First-principles data

Calculations on Pd3FeLi2 (space group Cmmm) with DFT (r2SCAN) yield a G of 46 GPa and an E of 121 GPa.

With DFT (r2SCAN), we obtain for MgV2O6 (space group P-1) a G of 54 GPa and an E of 134 GPa.

Calculations on FeTi (space group Pm-3m) with DFT (r2SCAN) yield a G of 117 GPa and an E of 295 GPa.

With DFT (r2SCAN), we obtain for Hf2Te (space group P63/mmc) a G of 66 GPa and an E of 164 GPa.

With DFT (r2SCAN), we obtain for Ta5N6 (space group P6_3/mcm) a G of 181 GPa and an E of 453 GPa.

With DFT (r2SCAN), we obtain for Cr2FeLi3O6 (space group C2/m) a G of 84 GPa and an E of 208 GPa.

With DFT-PBEsol, we obtain for La5AsS4 (space group I4/mmm) a G of 44 GPa and an E of 112 GPa.

With DFT (r2SCAN), we obtain for PbPd4As3 (space group Imm2) a G of 30 GPa and an E of 84 GPa.

With DFT (r2SCAN), we obtain for Zr7RhGe8O32 (space group P1) a G of 83 GPa and an E of 220 GPa.

Calculations on Pb4Sb2Te2S5 (space group R-3m) with r²SCAN+rVV10 yield a G of 24 GPa and an E of 61 GPa.

With r²SCAN+rVV10, we obtain for Cd4BeTe5 (space group P3m1) a G of 14 GPa and an E of 39 GPa.

With DFT (r2SCAN), we obtain for Ga2MgAs2 (space group R-3m) a G of 39 GPa and an E of 98 GPa.

With r²SCAN+rVV10, we obtain for ZnRbAs (space group P-6m2) a G of 25 GPa and an E of 62 GPa.

Calculations on mercury(I) perrhenate (HgReO4) (space group P2_1/c) with r²SCAN+rVV10 yield a G of 12 GPa and an E of 31 GPa.

With DFT (r2SCAN), we obtain for AlIr3La2 (space group R-3m) a G of 51 GPa and an E of 138 GPa.

Calculations on RuMgSb (space group P4/nmm) with r²SCAN+rVV10 yield a G of 43 GPa and an E of 113 GPa.